We ran drift-diffusion with the PBEsol/HSE06 barrier on TiN on 2.9 nm HfO2 and 0.4 nm SiO2, cap plane with 1 Al and 1 Y, contact plane with 1 Pt and found that its gate-source threshold voltage is 0.0975 V and its channel charge Q_ch/q is 10.1 10¹²/cm².

When TiC/HfO₂(2.2 nm)/SiO₂(0.4 nm) (cap plane: 1 Sc, O-plane vacancies: 3, contact-plane vacancies: 4, 2nd plane: 1 N + 2 O) is calculated with VASP (PBE), the gate-source threshold voltage is 0.471 V, the channel charge Q_ch/q is 4.09 10¹²/cm² and the effective work function φ_eff is 4.67 eV.